DFT results

When single-layer MoS2 with 2.9 adsorbed F atoms per nm² (1.40 nm² cell) is calculated with r2SCAN+rVV10 (remark: a rebuilt layer, which a real surface needn't reach; from a provisional projection; its electronic state is in doubt), the average ICOHP of the intact Mo–S back bonds before surface modification (lifted surface Mo bonded to 3 added F) is -3.46 eV and the post-modification average ICOHP of the intact back-bonds to S from a raised surface Mo coordinated to 3 added F is -5.88 eV.